Calculated properties

When extra O atom at an interstitial site near the amorphous ZrO2/amorphous Al2O3 interface (d = 4.4 Å into a-ZrO2 (interface 2), coordination 2 O + 1 Zr for charge +2 and 3 Zr for charge -2) is calculated with HISS (remark: one site in one model; includes a wider rearrangement of the stack; the defect moves or rebonds away from this site; its depth differs with its charge; the same calculation in HSE06 missed its lab check), the transition level above valence band of amorphous ZrO2 (0/-2) is 2.29 eV.